We ran r2SCAN on Na₂SO₃ (P2₁/c) and found that its density is 2.720 g cm⁻³, its average nearest-neighbour interatomic distance is 1.804 Å, its cell length a is 5.436 Å, its unit-cell edge length b is 6.012 Å, its cell length c is 10.85 Å and its cell angle beta (conventional cell) is 119.8 °. When Na2SO3 (P-3) is measured, the density is 2.633 g/cm³ (given as specific gravity).